When ilmenite-type zinc metastannate (-3% strain along the [0001] axis, no transverse cell relaxation) is calculated with TASK, the electron effective mass is 0.27 m0.
We ran DFT (LDA) on cubic perovskite silver tantalate (lattice parameters set to KTaO3 values) and found that its electron effective mass is 0.33 m0.
When TiPbBa2O6 [Fm-3m, no. 225] (+3% equibiaxial strain in (001)) is calculated with DFT-PBEsol, the electron effective mass is 0.35 m0.
We ran DFT (r2SCAN) on rhombohedral bismuth ferrite (shear strain of +6.75% between the [1-100] and [0001] directions) (remark: doubtful) and found that its electron effective mass is 4.54 m0.
When YbKO2 [R-3m, no. 166] is calculated with SCAN+rVV10 (remark: doubtful), the electron effective mass is 0.64 m0.
When Na2GaI3 [C2/m] (C2/m order) is calculated with DFT-PBEsol, the electron effective mass is 0.45 m0.
We ran TASK on CaRbSbCl6 [P312, no. 149] and found that its electron effective mass is 2.14 m0.
We ran PBEsol+D3(BJ) on CuCsBr2 [P4/nmm, no. 129] and found that its electron effective mass is 0.46 m0.
We ran hybrid DFT (HSE06) on C2N2Te3 [Pnma] and found that its electron effective mass is 0.63 m0.
When YLaO2Te [I4mm, no. 107] (-2.4% equibiaxial strain in (001)) is calculated with BLYP, the electron effective mass is 5.11 m0.
When GaNa4Cl5 [C2/m, no. 12] ((001) biaxial strain, ε_∥ = +2%, ε_⊥ = 0) is calculated with DFT-PBEsol, the electron effective mass is 0.87 m0.
When yttrium tantalate [Cmc2_1, no. 36] (lattice parameters set to BiTaO4 values) is calculated with DFT (r2SCAN) (remark: doubtful), the electron effective mass is 1.66 m0.
When KGeP [P63mc] is calculated with DFT-PBEsol, the electron effective mass is 0.29 m0.
We ran PBEsol+D3(BJ) on Ga2BeTe4 [I-4, no. 82] and found that its electron effective mass is 0.49 m0.
We ran DFT-PBEsol on Zn3Hg2Mg3S8 [P3m1, no. 156] and found that its electron effective mass is 0.16 m0.
We ran HSE06+D3 on tellurium dioxide [C2/c, no. 15] (shear strain of +4.5% between the [100] and [010] directions) and found that its electron effective mass is 0.49 m0.